First-principles data

Task: estimate the r²SCAN result for Gd2NiPt (space group Fm-3m, cubic).
Answer: formation energy -0.71 eV/atom